Relaxed structures from a DFT study of Mo substituting for Si at the coincidence interface of tetragonal WSi2(110) with Ti-terminated TiN(111)

They can include metastable forms and reference structures, such as a clean host or a free molecule. Learned potentials proposed many of the starting structures, and made any amorphous part.

A periodic cell (MoSi53W27), relaxed in r2SCAN:
81
Lattice="9.6348 0 0 0 9.6348 0 4.8174 4.8174 11.7056" pbc="T T T"
Si 7.973 1.662 1.232
Si 1.641 1.601 1.269
Si 4.818 1.606 1.289
Si 1.612 4.816 1.288
Si 4.813 4.821 1.289
Si 8.028 4.816 1.289
Si 1.588 8.047 1.295
Si 4.818 8.022 1.288
Si 8.033 7.992 1.268
Si 3.219 3.215 2.611
Si 6.405 3.23 2.612
Si 9.648 3.179 2.602
Si 3.208 6.427 2.61
Si 6.419 6.415 2.611
Si 9.647 6.429 2.603
Si 3.205 9.622 2.603
Si 6.455 9.621 2.602
Mo 9.494 9.772 2.616
W 4.827 1.608 3.902
W 1.611 4.806 3.906
W 4.811 4.823 3.904
W 8.026 4.807 3.902
W 1.616 8.018 3.908
W 4.829 8.024 3.906
W 8.022 7.994 3.923
W 1.639 11.246 3.922
W 7.976 1.659 3.96
Si 3.23 3.228 5.202
Si 6.387 3.247 5.216
Si 9.636 3.233 5.215
Si 3.217 6.417 5.193
Si 6.405 6.404 5.203
Si 9.639 6.409 5.2
Si 3.225 9.63 5.2
Si 6.402 9.633 5.216
Si 9.646 9.623 5.216
Si 4.811 4.823 6.524
Si 8.032 4.818 6.523
Si 11.241 4.817 6.521
Si 4.817 8.028 6.521
Si 8.025 8.023 6.524
Si 11.244 8.024 6.518
Si 4.816 11.237 6.523
Si 8.022 11.247 6.536
Si 11.245 11.244 6.524
W 6.42 3.214 7.81
W 6.424 6.423 7.806
W 9.638 6.424 7.805
W 12.843 6.426 7.804
W 6.421 9.631 7.811
W 9.633 9.635 7.795
W 12.845 9.631 7.805
W 9.639 12.848 7.81
W 12.846 12.845 7.806
Si 4.816 4.818 9.09
Si 8.031 4.816 9.094
Si 11.24 4.817 9.093
Si 4.817 8.029 9.093
Si 8.031 8.029 9.094
Si 11.238 8.031 9.092
Si 4.818 11.238 9.094
Si 8.027 11.242 9.097
Si 11.24 11.238 9.094
Si 6.432 6.429 10.408
Si 9.635 6.421 10.41
Si 12.841 6.428 10.399
Si 6.426 9.633 10.412
Si 9.627 9.641 10.408
Si 12.848 9.634 10.41
Si 6.431 12.838 10.415
Si 9.636 12.843 10.412
Si 12.84 12.837 10.408
W 4.814 4.82 11.695
W 8.052 4.814 11.697
W 11.23 4.813 11.694
W 4.821 8.04 11.694
W 8.034 8.03 11.702
W 11.231 8.038 11.699
W 4.82 11.217 11.697
W 8.03 11.239 11.704
W 11.238 11.235 11.702

A periodic cell (MoSi53W27, net moment 1.3 μB), relaxed in r2SCAN:
81
Lattice="9.6348 0 0 0 9.6348 0 4.8174 4.8174 11.7056" pbc="T T T"
Si 1.63 1.634 1.271
Si 4.815 1.607 1.294
Si 8 1.634 1.271
Si 1.603 4.819 1.294
Si 4.815 4.819 1.29
Si 8.027 4.819 1.294
Si 1.629 8.005 1.271
Si 4.815 8.031 1.294
Si 8.001 8.004 1.271
Si 3.216 3.219 2.613
Si 6.415 3.22 2.614
Si 9.633 3.192 2.611
Si 3.216 6.418 2.613
Si 6.415 6.418 2.613
Si 9.633 6.446 2.61
Si 3.188 9.636 2.611
Si 6.443 9.636 2.611
Mo 9.632 9.637 2.559
W 1.627 1.63 3.927
W 4.815 1.613 3.907
W 8.004 1.63 3.928
W 1.609 4.819 3.907
W 4.815 4.819 3.907
W 8.021 4.819 3.907
W 1.627 8.007 3.927
W 4.816 8.025 3.907
W 8.004 8.007 3.927
Si 3.224 3.228 5.201
Si 6.406 3.228 5.202
Si 9.633 3.227 5.204
Si 3.224 6.41 5.201
Si 6.406 6.41 5.201
Si 9.633 6.412 5.203
Si 3.222 9.636 5.203
Si 6.407 9.636 5.204
Si 9.633 9.636 5.199
Si 4.815 4.819 6.522
Si 8.03 4.819 6.521
Si 11.236 4.819 6.521
Si 4.816 8.033 6.521
Si 8.024 8.027 6.525
Si 11.242 8.027 6.525
Si 4.815 11.239 6.521
Si 8.024 11.245 6.526
Si 11.242 11.245 6.525
W 6.422 3.212 7.807
W 9.633 3.212 7.807
W 12.844 3.212 7.807
W 6.422 6.425 7.807
W 9.633 6.426 7.808
W 12.844 6.425 7.807
W 6.422 9.636 7.807
W 9.633 9.636 7.796
W 12.843 9.636 7.808
Si 4.815 4.819 9.082
Si 8.028 4.819 9.093
Si 11.238 4.819 9.093
Si 4.815 8.031 9.093
Si 8.028 8.032 9.094
Si 11.237 8.032 9.095
Si 4.815 11.241 9.093
Si 8.028 11.241 9.094
Si 11.237 11.241 9.094
Si 6.43 6.433 10.408
Si 9.633 6.424 10.413
Si 12.836 6.433 10.408
Si 6.421 9.636 10.413
Si 9.633 9.636 10.408
Si 12.845 9.636 10.413
Si 6.43 12.839 10.408
Si 9.633 12.848 10.413
Si 12.836 12.839 10.408
W 4.816 4.818 11.689
W 8.044 4.818 11.697
W 11.222 4.819 11.697
W 4.815 8.047 11.697
W 8.031 8.035 11.704
W 11.234 8.035 11.704
W 4.816 11.225 11.696
W 8.031 11.238 11.704
W 11.234 11.238 11.704

A periodic cell (MoN27Si47Ti36W24), relaxed in r2SCAN with the first 30 atoms held:
135
Lattice="9.0291 0 0 4.4596 7.8509 0 1.1133 0.648 23.2139" pbc="T T T"
N 1.393 0.815 18.825
N 4.409 0.815 18.827
N 7.416 0.819 18.832
N 2.883 3.438 18.827
N 5.902 3.44 18.822
N 8.902 3.415 18.766
N 4.371 6.05 18.832
N 7.362 6.061 18.766
N 10.405 6.061 18.758
Ti 8.887 5.177 19.726
Ti 10.403 2.574 19.937
Ti 7.372 7.781 19.937
Ti 4.415 2.574 20.029
Ti 7.415 2.587 19.98
Ti 5.908 5.177 19.98
Ti 11.872 5.18 19.973
Ti 10.364 7.771 19.973
Ti 13.375 7.789 20.056
Si 8.938 2.495 22.19
Si 11.162 3.832 22.215
Si 6.611 3.853 22.22
Si 6.58 6.546 22.19
Si 11.195 6.52 22.194
Si 8.841 7.819 22.215
W 6.651 1.257 22.339
W 4.374 5.169 22.339
W 8.888 5.178 22.281
W 2.152 1.257 22.361
Si 4.374 2.55 22.499
Si 13.404 7.806 22.52
Si 6.669 1.274 1.329
W 8.916 2.582 1.335
Si 6.659 3.892 1.291
Si 11.164 3.889 1.331
Si 4.387 5.193 1.33
Si 8.893 5.192 1.285
W 6.634 6.501 1.336
Si 8.881 7.811 1.332
Si 2.14 1.262 1.389
W 4.418 2.588 1.365
W 11.133 6.495 1.369
Si 13.415 7.825 1.395
W 1.033 0.628 3.621
W 5.546 0.627 3.61
Si 3.295 1.945 3.623
Si 7.801 1.948 3.604
Si 5.524 3.243 3.619
Si 10.03 3.244 3.603
W 3.261 4.553 3.612
W 7.775 4.553 3.601
Si 5.523 5.862 3.608
Si 10.021 5.861 3.614
Si 7.751 7.16 3.601
Si 12.261 7.164 3.617
Si 2.159 1.293 5.875
Si 6.659 1.295 5.88
W 4.405 2.605 5.878
W 8.921 2.604 5.869
Si 6.657 3.914 5.863
Si 11.179 3.911 5.888
Si 4.376 5.205 5.882
Si 8.886 5.211 5.866
W 6.633 6.527 5.874
W 11.148 6.524 5.862
Si 8.888 7.845 5.889
Si 13.408 7.845 5.874
W 1.036 0.661 8.114
W 5.559 0.656 8.117
W 7.766 4.559 8.119
Si 5.511 5.881 8.143
Si 10.032 5.898 8.109
Si 12.259 7.178 8.093
Si 3.294 1.942 8.209
Si 7.79 1.962 8.158
Si 5.528 3.274 8.178
Si 10.045 3.265 8.165
W 3.26 4.577 8.155
Si 7.769 7.2 8.182
Si 8.908 5.295 10.204
Si 13.366 7.851 10.187
W 11.132 6.537 10.349
W 8.913 2.617 10.38
W 4.418 2.702 10.398
W 6.635 6.537 10.357
Si 6.704 3.943 10.492
Si 11.138 3.967 10.508
Si 4.34 5.33 10.538
Si 6.713 1.247 10.559
Si 2.069 1.259 10.564
Mo 8.847 7.956 10.683
Ti 5.852 5.13 12.744
Ti 8.875 5.181 12.702
Ti 13.391 7.789 12.67
Ti 7.392 2.577 12.777
Ti 10.419 2.575 12.784
Ti 11.926 5.149 12.782
Ti 10.38 7.791 12.848
Ti 4.395 2.481 12.943
Ti 7.362 7.786 12.871
N 8.913 1.681 13.911
N 7.383 4.3 13.911
N 10.4 4.304 13.909
N 5.841 6.895 13.929
N 11.912 6.9 13.933
N 2.867 1.67 13.978
N 5.93 1.668 13.971
N 4.379 4.288 13.953
N 8.88 6.908 13.968
Ti 1.388 0.81 15.137
Ti 7.42 0.807 15.136
Ti 5.904 3.429 15.147
Ti 8.901 3.435 15.085
Ti 4.374 6.034 15.129
Ti 7.375 6.015 15.101
Ti 10.388 6.018 15.106
Ti 4.405 0.797 15.18
Ti 2.866 3.422 15.15
N 8.888 5.167 16.339
N 7.41 2.543 16.369
N 10.406 2.543 16.369
N 4.398 2.558 16.409
N 5.869 5.178 16.375
N 11.911 5.18 16.373
N 7.347 7.789 16.379
N 10.397 7.79 16.379
N 13.384 7.785 16.374
Ti 8.92 1.691 17.608
Ti 7.373 4.29 17.573
Ti 10.42 4.294 17.576
Ti 5.871 6.922 17.614
Ti 8.884 6.943 17.576
Ti 11.885 6.918 17.62
Ti 2.904 1.692 17.654
Ti 5.902 1.689 17.667
Ti 4.38 4.298 17.655

A periodic cell (MoN27Si47Ti36W24), relaxed in r2SCAN with the first 30 atoms held:
135
Lattice="9.0291 0 0 4.4596 7.8509 0 1.1133 0.648 23.2139" pbc="T T T"
N 1.393 0.815 18.825
N 4.409 0.815 18.827
N 7.416 0.819 18.832
N 2.883 3.438 18.827
N 5.902 3.44 18.822
N 8.902 3.415 18.766
N 4.371 6.05 18.832
N 7.362 6.061 18.766
N 10.405 6.061 18.758
Ti 8.887 5.177 19.726
Ti 10.403 2.574 19.937
Ti 7.372 7.781 19.937
Ti 4.415 2.574 20.029
Ti 7.415 2.587 19.98
Ti 5.908 5.177 19.98
Ti 11.872 5.18 19.973
Ti 10.364 7.771 19.973
Ti 13.375 7.789 20.056
Si 8.938 2.495 22.19
Si 11.162 3.832 22.215
Si 6.611 3.853 22.22
Si 6.58 6.546 22.19
Si 11.195 6.52 22.194
Si 8.841 7.819 22.215
W 6.651 1.257 22.339
W 4.374 5.169 22.339
W 8.888 5.178 22.281
W 2.152 1.257 22.361
Si 4.374 2.55 22.499
Si 13.404 7.806 22.52
Si 6.652 1.272 1.33
W 8.899 2.58 1.335
Si 6.643 3.89 1.29
Si 11.147 3.886 1.33
Si 4.371 5.191 1.331
Si 8.876 5.19 1.286
W 6.617 6.497 1.335
Si 8.864 7.808 1.33
Si 2.123 1.26 1.388
W 4.402 2.585 1.367
W 11.116 6.493 1.368
Si 13.398 7.823 1.395
W 1 0.624 3.62
W 5.514 0.623 3.61
Si 3.263 1.941 3.624
Si 7.768 1.943 3.603
Si 5.493 3.239 3.619
Si 9.997 3.239 3.606
W 3.229 4.549 3.611
W 7.742 4.548 3.603
Si 5.49 5.857 3.606
Si 9.99 5.856 3.613
Si 7.718 7.155 3.603
Si 12.229 7.16 3.617
Si 2.108 1.287 5.872
Si 6.612 1.287 5.886
W 4.357 2.598 5.879
W 8.873 2.595 5.873
Si 6.609 3.905 5.868
Si 11.135 3.908 5.884
Si 4.333 5.201 5.886
Si 8.836 5.204 5.866
W 6.583 6.521 5.869
W 11.101 6.518 5.861
Si 8.841 7.839 5.88
Si 13.359 7.836 5.875
W 0.99 0.641 8.12
W 5.475 0.634 8.114
Si 9.98 3.256 8.144
W 7.703 4.568 8.115
Si 9.978 5.879 8.1
Si 12.191 7.182 8.104
Si 7.718 1.944 8.185
Si 3.212 1.952 8.181
Si 5.47 3.243 8.201
W 3.196 4.573 8.154
Si 5.451 5.872 8.167
Si 7.699 7.188 8.156
Si 8.843 5.254 10.208
Si 13.263 7.872 10.189
W 8.848 2.613 10.363
W 4.252 2.651 10.388
W 6.593 6.525 10.381
W 11.077 6.539 10.354
Si 2.024 1.238 10.527
Si 6.62 3.942 10.521
Si 11.062 3.989 10.5
Si 4.302 5.31 10.533
Si 8.841 7.837 10.53
Mo 6.54 1.372 10.706
Ti 10.492 2.572 12.742
Ti 8.907 5.162 12.692
Ti 13.421 7.794 12.675
Ti 11.94 5.138 12.775
Ti 5.876 5.186 12.783
Ti 7.373 7.815 12.793
Ti 4.503 2.507 12.934
Ti 7.449 2.567 12.877
Ti 10.418 7.77 12.857
N 8.963 1.672 13.917
N 7.409 4.326 13.932
N 10.434 4.296 13.909
N 5.889 6.921 13.916
N 8.883 6.91 13.925
N 11.932 6.912 13.925
N 2.929 1.686 13.958
N 5.977 1.661 14.028
N 4.412 4.293 13.951
Ti 1.419 0.818 15.12
Ti 2.898 3.427 15.135
Ti 8.937 3.446 15.09
Ti 4.388 6.047 15.129
Ti 7.404 6.041 15.084
Ti 10.4 6.032 15.092
Ti 4.426 0.798 15.169
Ti 7.446 0.805 15.159
Ti 5.924 3.443 15.175
N 8.905 5.175 16.34
N 7.431 2.549 16.381
N 10.427 2.547 16.367
N 4.411 2.561 16.404
N 5.883 5.188 16.376
N 11.924 5.183 16.367
N 7.366 7.798 16.374
N 10.408 7.788 16.379
N 13.408 7.788 16.377
Ti 2.91 1.696 17.647
Ti 8.93 1.692 17.614
Ti 7.381 4.293 17.578
Ti 10.431 4.299 17.572
Ti 5.88 6.923 17.609
Ti 8.891 6.942 17.577
Ti 11.891 6.917 17.621
Ti 5.909 1.688 17.666
Ti 4.386 4.301 17.661

A periodic cell (MoN27Si47Ti36W24), relaxed in r2SCAN with the first 30 atoms held:
135
Lattice="9.0291 0 0 4.4596 7.8509 0 1.1133 0.648 23.2139" pbc="T T T"
N 1.393 0.815 18.825
N 4.409 0.815 18.827
N 7.416 0.819 18.832
N 2.883 3.438 18.827
N 5.902 3.44 18.822
N 8.902 3.415 18.766
N 4.371 6.05 18.832
N 7.362 6.061 18.766
N 10.405 6.061 18.758
Ti 8.887 5.177 19.726
Ti 10.403 2.574 19.937
Ti 7.372 7.781 19.937
Ti 4.415 2.574 20.029
Ti 7.415 2.587 19.98
Ti 5.908 5.177 19.98
Ti 11.872 5.18 19.973
Ti 10.364 7.771 19.973
Ti 13.375 7.789 20.056
Si 8.938 2.495 22.19
Si 11.162 3.832 22.215
Si 6.611 3.853 22.22
Si 6.58 6.546 22.19
Si 11.195 6.52 22.194
Si 8.841 7.819 22.215
W 6.651 1.257 22.339
W 4.374 5.169 22.339
W 8.888 5.178 22.281
W 2.152 1.257 22.361
Si 4.374 2.55 22.499
Si 13.404 7.806 22.52
Si 6.684 1.271 1.328
W 8.931 2.579 1.333
Si 6.674 3.889 1.292
Si 11.179 3.886 1.333
Si 4.403 5.19 1.328
Si 8.908 5.189 1.284
W 6.65 6.498 1.333
Si 8.896 7.808 1.332
Si 2.155 1.259 1.389
W 4.433 2.585 1.362
W 11.147 6.493 1.369
Si 13.429 7.821 1.394
W 1.062 0.623 3.617
W 5.575 0.623 3.608
Si 3.323 1.94 3.621
Si 7.83 1.943 3.605
Si 5.554 3.237 3.618
Si 10.059 3.238 3.601
W 3.291 4.547 3.608
W 7.805 4.547 3.596
Si 5.553 5.856 3.605
Si 10.051 5.855 3.616
Si 7.78 7.154 3.601
Si 12.29 7.158 3.614
Si 2.204 1.287 5.87
Si 6.703 1.282 5.88
W 4.451 2.595 5.878
W 8.96 2.597 5.866
Si 6.701 3.905 5.862
Si 11.222 3.904 5.887
Si 4.422 5.202 5.88
Si 8.929 5.202 5.861
W 6.679 6.516 5.865
W 11.187 6.516 5.856
Si 8.933 7.837 5.887
Si 13.447 7.832 5.874
W 1.092 0.64 8.073
W 5.621 0.634 8.142
W 3.324 4.581 8.142
W 7.819 4.555 8.122
Si 10.091 5.878 8.098
Si 12.318 7.174 8.102
Si 3.326 1.941 8.225
Si 7.85 1.95 8.159
Si 10.114 3.241 8.161
Si 5.588 3.257 8.152
Si 5.569 5.87 8.159
Si 7.809 7.2 8.161
Si 8.987 5.235 10.213
Si 13.508 7.866 10.188
W 4.519 2.634 10.365
W 8.991 2.606 10.374
W 6.702 6.537 10.374
W 11.188 6.516 10.359
Si 6.783 1.212 10.525
Si 11.229 3.928 10.505
Si 6.791 3.957 10.5
Si 4.4 5.305 10.525
Si 8.958 7.83 10.504
Mo 2.286 1.335 10.729
Ti 7.33 2.563 12.736
Ti 5.845 5.115 12.736
Ti 8.821 5.139 12.686
Ti 13.365 7.784 12.685
Ti 11.903 5.185 12.812
Ti 10.382 7.797 12.812
Ti 4.299 2.508 12.943
Ti 10.359 2.55 12.877
Ti 7.329 7.756 12.877
N 8.865 1.665 13.925
N 7.352 4.284 13.916
N 10.379 4.321 13.919
N 5.823 6.894 13.926
N 8.879 6.897 13.918
N 11.873 6.915 13.922
N 2.836 1.656 14.025
N 5.874 1.676 13.954
N 4.354 4.287 13.954
Ti 7.397 0.807 15.132
Ti 5.88 3.427 15.132
Ti 8.874 3.439 15.091
Ti 4.351 6.04 15.132
Ti 7.37 6.025 15.09
Ti 10.36 6.035 15.089
Ti 1.369 0.802 15.153
Ti 4.383 0.793 15.178
Ti 2.849 3.428 15.178
N 8.872 5.169 16.343
N 7.39 2.544 16.368
N 10.388 2.543 16.381
N 4.387 2.558 16.406
N 5.858 5.176 16.368
N 11.899 5.184 16.376
N 7.338 7.783 16.381
N 10.381 7.793 16.376
N 13.366 7.784 16.38
Ti 8.911 1.691 17.615
Ti 7.364 4.291 17.572
Ti 10.415 4.299 17.576
Ti 5.867 6.919 17.614
Ti 8.878 6.94 17.577
Ti 11.876 6.916 17.617
Ti 2.896 1.69 17.655
Ti 5.895 1.69 17.661
Ti 4.377 4.298 17.661

A periodic cell (MoN27Si47Ti36W24), relaxed in r2SCAN with the first 30 atoms held:
135
Lattice="9.0291 0 0 4.4596 7.8509 0 1.1133 0.648 23.2139" pbc="T T T"
N 1.393 0.815 18.825
N 4.409 0.815 18.827
N 7.416 0.819 18.832
N 2.883 3.438 18.827
N 5.902 3.44 18.822
N 8.902 3.415 18.766
N 4.371 6.05 18.832
N 7.362 6.061 18.766
N 10.405 6.061 18.758
Ti 8.887 5.177 19.726
Ti 10.403 2.574 19.937
Ti 7.372 7.781 19.937
Ti 4.415 2.574 20.029
Ti 7.415 2.587 19.98
Ti 5.908 5.177 19.98
Ti 11.872 5.18 19.973
Ti 10.364 7.771 19.973
Ti 13.375 7.789 20.056
Si 8.938 2.495 22.19
Si 11.162 3.832 22.215
Si 6.611 3.853 22.22
Si 6.58 6.546 22.19
Si 11.195 6.52 22.194
Si 8.841 7.819 22.215
W 6.651 1.257 22.339
W 4.374 5.169 22.339
W 8.888 5.178 22.281
W 2.152 1.257 22.361
Si 4.374 2.55 22.499
Si 13.404 7.806 22.52
Si 6.658 1.256 1.331
W 8.904 2.564 1.332
Si 6.649 3.874 1.289
Si 11.153 3.87 1.33
Si 4.377 5.175 1.331
Si 8.883 5.174 1.286
W 6.623 6.482 1.333
Si 8.87 7.793 1.33
Si 2.13 1.244 1.388
W 4.407 2.57 1.365
W 11.122 6.478 1.365
Si 13.404 7.806 1.395
W 1.012 0.593 3.616
W 5.525 0.593 3.608
Si 3.274 1.91 3.624
Si 7.78 1.913 3.603
Si 5.505 3.208 3.616
Si 10.008 3.208 3.603
W 3.241 4.517 3.608
W 7.754 4.517 3.598
Si 5.502 5.827 3.603
Si 10.001 5.825 3.61
Si 7.729 7.124 3.603
Si 12.241 7.128 3.617
Si 2.125 1.24 5.871
Si 6.628 1.24 5.885
W 4.374 2.55 5.878
W 8.891 2.545 5.864
Si 6.623 3.859 5.862
Si 11.147 3.862 5.882
Si 4.349 5.156 5.885
Si 8.858 5.16 5.863
W 6.6 6.48 5.864
W 11.12 6.476 5.854
Si 8.86 7.791 5.882
Si 13.377 7.79 5.87
W 1.008 0.59 8.121
W 5.503 0.567 8.143
W 3.208 4.51 8.143
W 7.737 4.507 8.07
Si 9.992 5.819 8.101
Si 12.217 7.114 8.093
Si 3.24 1.89 8.157
Si 7.74 1.907 8.163
Si 5.5 3.205 8.217
Si 10.005 3.195 8.157
Si 5.478 5.794 8.163
Si 7.716 7.127 8.158
Si 8.814 5.134 10.201
Si 13.325 7.759 10.191
W 4.326 2.521 10.372
W 8.87 2.55 10.369
W 6.595 6.459 10.369
W 11.102 6.465 10.357
Si 2.008 1.173 10.539
Si 6.674 1.187 10.546
Si 11.104 3.905 10.499
Si 4.325 5.221 10.546
Si 8.876 7.731 10.498
Mo 6.534 3.806 10.7
Ti 8.881 5.174 12.712
Ti 7.397 7.84 12.75
Ti 13.432 7.823 12.669
Ti 10.465 2.565 12.75
Ti 11.906 5.187 12.81
Ti 10.385 7.799 12.81
Ti 4.468 2.607 12.947
Ti 7.428 2.57 12.861
Ti 5.899 5.197 12.86
N 8.964 1.69 13.935
N 10.415 4.312 13.91
N 8.889 6.934 13.91
N 11.913 6.939 13.917
N 5.893 6.967 13.935
N 2.922 1.706 13.951
N 5.943 1.682 13.972
N 4.393 4.345 13.972
N 7.413 4.319 13.967
Ti 1.423 0.833 15.119
Ti 4.425 0.816 15.149
Ti 7.434 0.817 15.14
Ti 2.891 3.452 15.149
Ti 8.941 3.455 15.107
Ti 4.378 6.067 15.141
Ti 7.417 6.075 15.106
Ti 10.393 6.055 15.093
Ti 5.915 3.448 15.176
N 8.903 5.187 16.344
N 4.407 2.57 16.41
N 7.424 2.552 16.379
N 10.425 2.556 16.374
N 5.882 5.202 16.379
N 11.919 5.2 16.371
N 7.367 7.809 16.374
N 10.404 7.803 16.371
N 13.401 7.805 16.376
Ti 2.911 1.699 17.643
Ti 8.926 1.696 17.614
Ti 7.377 4.298 17.579
Ti 10.428 4.306 17.574
Ti 5.878 6.93 17.614
Ti 8.891 6.949 17.575
Ti 11.887 6.923 17.62
Ti 5.906 1.693 17.666
Ti 4.386 4.306 17.666

A periodic cell (MoN27Si47Ti36W24), relaxed in r2SCAN with the first 30 atoms held:
135
Lattice="9.0291 0 0 4.4596 7.8509 0 1.1133 0.648 23.2139" pbc="T T T"
N 1.393 0.815 18.825
N 4.409 0.815 18.827
N 7.416 0.819 18.832
N 2.883 3.438 18.827
N 5.902 3.44 18.822
N 8.902 3.415 18.766
N 4.371 6.05 18.832
N 7.362 6.061 18.766
N 10.405 6.061 18.758
Ti 8.887 5.177 19.726
Ti 10.403 2.574 19.937
Ti 7.372 7.781 19.937
Ti 4.415 2.574 20.029
Ti 7.415 2.587 19.98
Ti 5.908 5.177 19.98
Ti 11.872 5.18 19.973
Ti 10.364 7.771 19.973
Ti 13.375 7.789 20.056
Si 8.938 2.495 22.19
Si 11.162 3.832 22.215
Si 6.611 3.853 22.22
Si 6.58 6.546 22.19
Si 11.195 6.52 22.194
Si 8.841 7.819 22.215
W 6.651 1.257 22.339
W 4.374 5.169 22.339
W 8.888 5.178 22.281
W 2.152 1.257 22.361
Si 4.374 2.55 22.499
Si 13.404 7.806 22.52
Si 6.668 1.262 1.329
W 8.914 2.57 1.332
Si 6.659 3.88 1.29
Si 11.163 3.876 1.328
Si 4.387 5.181 1.329
Si 8.892 5.179 1.287
W 6.634 6.488 1.332
Si 8.88 7.798 1.329
Si 2.14 1.25 1.387
W 4.418 2.576 1.363
W 11.131 6.483 1.365
Si 13.413 7.811 1.395
W 1.033 0.605 3.616
W 5.546 0.601 3.605
Si 3.294 1.921 3.62
Si 7.8 1.924 3.6
Si 5.526 3.22 3.618
Si 10.029 3.22 3.599
W 3.259 4.53 3.605
W 7.774 4.529 3.601
Si 5.523 5.837 3.6
Si 10.019 5.835 3.611
Si 7.751 7.134 3.6
Si 12.257 7.138 3.618
Si 2.157 1.258 5.865
Si 6.655 1.258 5.864
W 4.401 2.564 5.865
W 8.918 2.564 5.864
Si 6.656 3.877 5.886
Si 11.174 3.878 5.885
Si 4.378 5.17 5.864
Si 8.887 5.175 5.872
W 6.631 6.492 5.864
W 11.143 6.488 5.864
Si 8.888 7.805 5.885
Si 13.406 7.806 5.863
W 1.045 0.61 8.104
W 5.544 0.617 8.137
Si 7.789 1.91 8.137
W 3.273 4.519 8.137
W 7.757 4.517 8.114
Si 5.506 5.833 8.137
Si 12.25 7.132 8.068
Si 3.282 1.913 8.179
Si 5.526 3.218 8.175
Si 10.034 3.235 8.15
Si 9.998 5.822 8.174
Si 7.767 7.13 8.15
Si 13.375 7.786 10.162
W 8.924 2.531 10.332
W 6.608 6.512 10.333
W 11.157 6.496 10.308
W 4.406 2.565 10.42
Si 6.665 3.882 10.418
Si 11.183 3.884 10.41
Si 8.899 7.806 10.409
Si 2.093 1.221 10.516
Si 6.715 1.196 10.524
Si 4.355 5.25 10.523
Mo 8.907 5.184 10.737
Ti 13.402 7.807 12.64
Ti 7.385 2.583 12.731
Ti 10.426 2.578 12.736
Ti 5.889 5.154 12.732
Ti 7.387 7.803 12.737
Ti 11.9 5.173 12.771
Ti 10.37 7.802 12.771
Ti 4.396 2.566 12.987
Ti 8.89 5.181 13.109
N 5.922 1.685 13.947
N 8.92 1.694 13.889
N 4.385 4.326 13.947
N 5.873 6.928 13.889
N 11.896 6.929 13.893
N 2.884 1.684 13.953
N 7.353 4.285 13.976
N 10.445 4.283 13.976
N 8.878 6.976 13.975
Ti 1.406 0.823 15.098
Ti 7.417 0.82 15.1
Ti 8.907 3.395 15.144
Ti 4.37 6.051 15.1
Ti 7.347 6.077 15.145
Ti 4.407 0.788 15.163
Ti 2.858 3.451 15.162
Ti 5.919 3.451 15.169
Ti 10.421 6.072 15.156
N 7.405 2.536 16.375
N 10.417 2.536 16.374
N 4.398 2.565 16.414
N 5.858 5.193 16.375
N 8.89 5.179 16.365
N 11.928 5.192 16.376
N 7.346 7.813 16.375
N 10.402 7.815 16.376
N 13.388 7.797 16.359
Ti 2.904 1.694 17.648
Ti 8.919 1.694 17.604
Ti 7.374 4.296 17.578
Ti 10.423 4.302 17.58
Ti 5.872 6.925 17.603
Ti 8.884 6.946 17.581
Ti 11.883 6.921 17.61
Ti 5.905 1.69 17.66
Ti 4.382 4.307 17.66
